Computed values

## IGZO (InGaZnO₄) [P2/m], substitutional P impurity at the O site (P_{O}), cation-ordered cell, minimum-energy defect configuration for every charge state
DD-r2SCAN results
remark: its two charges lie on unlike sites or axes; not checked against measurements
(+1/-1) charge transition level above the VBM: 3.11 eV
rate of change with pressure of ET − EV for the (+1/-1) level: -3 meV/GPa
pressure coefficient of the depth of the (+1/-1) charge transition level below the conduction band edge: 26 meV/GPa